LDA on r²SCAN+rVV10 geometries run on free-standing (011) slab of polar orthorhombic (Pca21) ZrO₂ with 8 cation layers, polar direction c, 38 Å² surface cell with 1 H⁺ attached to the negative face and 1 NH₂⁻ to the positive face (remark: not checked against measurements; sensitive to the arrangement of H) finished: vacuum level at the polarization's positive face minus that at its negative face = 0.65 eV
HSE06 on r²SCAN+rVV10 geometries run on free-standing (101) slab of polar orthorhombic (Pca21) Hf₀.₅Zr₀.₅O₂ with 8 cation layers, spontaneous polarization along c, Hf and Zr on alternating atomic planes, 2 F⁻ per 37 Å² added at the positive surface with an equal number of O exchanged for F at the negative one (remark: not checked against measurements; it may have no barrier to the lower form; only metastable) finished: vacuum level at the polarization's positive face minus that at its negative face = -1.21 eV, change in ionisation energy from the bare film (from the bulk band edge, mean of both faces) = 0.03 eV
r²SCAN on r²SCAN+rVV10 geometries run on free-standing (011) slab of polar orthorhombic (Pca21) HfO₂ with 8 cation layers, polar c axis, 1 O replaced with F (2 F per O) on each face of a 37 Å² surface cell (remark: not checked against measurements; it may have no barrier to the lower form; only metastable) finished: vacuum level at the polarization's positive face minus that at its negative face = -1.32 eV